DFT results

We ran ωB97X-D3(BJ) on gaseous Y(OMe)3⁻ (doublet, anion of: trimethoxoyttrium) and found that its zero-point vibrational energy (ZPVE) is 3.300 eV.

We ran ωB97X-D3(BJ) on gaseous Ru(NMe2)3⁻ (singlet, anion of: tris(dimethylamido)ruthenium) and found that its zero-point vibrational energy (ZPVE) is 6.608 eV.

When gaseous GaH(OH2)⁻ (doublet, in loosely held pieces, anion of: aquahydridogallium) is calculated with ωB97X-D3(BJ), the zero-point vibrational energy (ZPVE) is 0.742 eV, the minimum harmonic frequency ω_min is 80 cm^-1 and the highest harmonic vibrational frequency is 3812 cm^-1.

When gaseous WO⁻ (quartet, anion of: tungsten monoxide) is calculated with ωB97X-D3(BJ), the zero-point vibrational energy (ZPVE) is 0.059 eV and the harmonic wavenumber (ωe) is 949 cm^-1.

We ran ωB97X-D3(BJ) on gaseous B(vinyl)3⁻ (doublet, anion of: trivinylborane) and found that its zero-point vibrational energy (ZPVE) is 3.506 eV.

We ran ωB97X-D3(BJ) on gaseous B(CF3)Cl2⁻ (doublet, anion of: dichloro(trifluoromethyl)borane) and found that its zero-point vibrational energy (ZPVE) is 0.526 eV, its minimum harmonic frequency ω_min is 53 cm^-1 and its highest harmonic vibrational frequency is 1261 cm^-1.

We ran ωB97X-D3(BJ) on gaseous CH2I2⁻ (doublet, in loosely held pieces, anion of: diiodomethane) and found that its zero-point vibrational energy (ZPVE) is 0.611 eV, its minimum harmonic frequency ω_min is 22 cm^-1 and its highest harmonic vibrational frequency is 3311 cm^-1.

When gaseous NbI2 (name: niobium diiodide) is calculated with ωB97X-D3(BJ), the zero-point vibrational energy (ZPVE) is 0.030 eV.

We ran ωB97X-D3(BJ) on gaseous CoCp(CO)(PH3) (name: carbonyl(cyclopentadienyl)(phosphine)cobalt) and found that its zero-point vibrational energy (ZPVE) is 3.338 eV.

When gaseous SbF2 (name: antimony difluoride) is calculated with ωB97X-D3(BJ), the zero-point vibrational energy (ZPVE) is 0.092 eV.

We ran ωB97X-D3(BJ) on gaseous CrS⁻ (sextet, anion of: chromium monosulfide) and found that its zero-point vibrational energy (ZPVE) is 0.029 eV and its harmonic wavenumber (ωe) is 462 cm^-1.

When gaseous Co(CO)2(NO)(CNMe)⁺ (doublet, cation of: dicarbonyl(methyl isocyanide)(nitrosyl)cobalt) is calculated with ωB97X-D3(BJ), the zero-point vibrational energy (ZPVE) is 1.912 eV.